Calculated properties

- gas-phase reaction Cu(allyl)2 → Cu(allyl) + allyl: a collision-limit estimate on CCSD(T)//PBE0-D3(BJ) (remark: not checked against measurements; a large T1 diagnostic; the program warned about an electronic state) log10 k_∞ (s⁻¹), upper bound, 200 °C 1.7
- gas-phase reaction V(SiH3)Cl3 → VCl3 + SiH3: a collision-limit estimate on r²SCAN-D4//PBE0-D3(BJ) (remark: not checked against measurements) log10 k_∞ (s⁻¹), upper bound, 200 °C 1.9, log10 k_∞ (s⁻¹), upper bound, 300 °C 4.7, log10 k_∞ (s⁻¹), upper bound, 400 °C 6.7
- gas-phase reaction W(SiMe3)F5 → WF5 + SiMe3: a collision-limit estimate on PBE0-D3(BJ) (remark: not checked against measurements) log10 k_∞ (s⁻¹), upper bound, 200 °C -0.7, log10 k_∞ (s⁻¹), upper bound, 300 °C 2.9
- gas-phase reaction Pd(OAc)2 → Pd(OAc) + OAc: a collision-limit estimate on CCSD(T)//PBE0-D3(BJ) (remark: not checked against measurements; the program warned about an electronic state) log10 k_∞ (s⁻¹), upper bound, 200 °C -18.9, log10 k_∞ (s⁻¹), upper bound, 300 °C -12.0, log10 k_∞ (s⁻¹), upper bound, 400 °C -7.1
- the gas-phase reaction Cr(iPr-amd)3 → Cr(iPr-amd)2 + iPr-amd, iPr-amd: N,N'-diisopropylacetamidinato: a collision-limit estimate on r²SCAN-D4//PBE0-D3(BJ) (remark: not checked against measurements) log10 k_∞ (s⁻¹), upper bound, 400 °C -0.8
- gas-phase reaction Zn(Me-amd)2 → Zn(Me-amd) + Me-amd, Me-amd: N,N'-dimethylacetamidinato: a collision-limit estimate on ωB97M-V//PBE0-D3(BJ) (remark: not checked against measurements) log10 k_∞ (s⁻¹), upper bound, 200 °C -18.9, log10 k_∞ (s⁻¹), upper bound, 300 °C -11.9, log10 k_∞ (s⁻¹), upper bound, 400 °C -7.1
- the gas-phase reaction Cu(C5Me5)2 → Cu(C5Me5) + C5Me5: a collision-limit estimate on PBE0-D3(BJ) (remark: not checked against measurements; the functionals disagree widely) log10 k_∞ (s⁻¹), upper bound, 200 °C -5.7, log10 k_∞ (s⁻¹), upper bound, 300 °C -1.4, log10 k_∞ (s⁻¹), upper bound, 400 °C 1.7
- gas-phase reaction Zr(iBu)(OMe)3 → Zr(OMe)3 + iBu: a collision-limit estimate on ωB97M(2)//PBE0-D3(BJ) (remark: not checked against measurements) log10 k_∞ (s⁻¹), upper bound, 400 °C -1.9
- gas-phase reaction Cu(guan) → Cu + guan, guan: N,N'-diisopropyl-2-dimethylamidoguanidinato: a collision-limit estimate on CCSD(T)//PBE0-D3(BJ) (remark: not checked against measurements; the program warned about an electronic state) log10 k_∞ (s⁻¹), upper bound, 200 °C -15.0, log10 k_∞ (s⁻¹), upper bound, 300 °C -9.4, log10 k_∞ (s⁻¹), upper bound, 400 °C -5.5
- gas-phase reaction InMe2(OtBu) → InMe(OtBu) + Me: a collision-limit estimate on r²SCAN-D4//PBE0-D3(BJ) (remark: not checked against measurements) log10 k_∞ (s⁻¹), upper bound, 300 °C -2.3, log10 k_∞ (s⁻¹), upper bound, 400 °C 0.7
- gas-phase reaction Ta(SiH3)Cl4 → TaCl4 + SiH3: a collision-limit estimate on CCSD(T)//PBE0-D3(BJ) (remark: not checked against measurements) log10 k_∞ (s⁻¹), upper bound, 200 °C -2.5, log10 k_∞ (s⁻¹), upper bound, 300 °C 1.0
- gas-phase reaction [B(SiH3)3]2 → 2 B(SiH3)3: a collision-limit estimate on ωB97M-V//PBE0-D3(BJ) (remark: not checked against measurements) log10 k_∞ (s⁻¹), upper bound, 200 °C -4.5, log10 k_∞ (s⁻¹), upper bound, 300 °C -0.3, log10 k_∞ (s⁻¹), upper bound, 400 °C 2.7
- gas-phase reaction SnCl2(NMe2)2 → SnCl(NMe2)2 + Cl: a collision-limit estimate on CCSD(T)//PBE0-D3(BJ) (remark: not checked against measurements; the program warned about an electronic state) log10 k_∞ (s⁻¹), upper bound, 200 °C -21.4, log10 k_∞ (s⁻¹), upper bound, 300 °C -14.5, log10 k_∞ (s⁻¹), upper bound, 400 °C -9.7
- gas-phase reaction Cd(NEtMe)2 → Cd(NEtMe) + NEtMe: a collision-limit estimate on CCSD(T)//PBE0-D3(BJ) (remark: not checked against measurements; the program warned about an electronic state) log10 k_∞ (s⁻¹), upper bound, 200 °C -4.7, log10 k_∞ (s⁻¹), upper bound, 300 °C -0.3, log10 k_∞ (s⁻¹), upper bound, 400 °C 2.8
- gas-phase reaction Zr(OMe)4(NMe3) → Zr(OMe)4 + NMe3: a collision-limit estimate on PBE0-D3(BJ) (remark: not checked against measurements) log10 k_∞ (s⁻¹), upper bound, 200 °C 10.9, log10 k_∞ (s⁻¹), upper bound, 300 °C 12.1, log10 k_∞ (s⁻¹), upper bound, 400 °C 12.9
- gas-phase reaction LaCp2Br → LaCp2 + Br: a collision-limit estimate on r²SCAN-D4//PBE0-D3(BJ) (remark: not checked against measurements) log10 k_∞ (s⁻¹), upper bound, 200 °C -33.9, log10 k_∞ (s⁻¹), upper bound, 300 °C -25.1, log10 k_∞ (s⁻¹), upper bound, 400 °C -18.8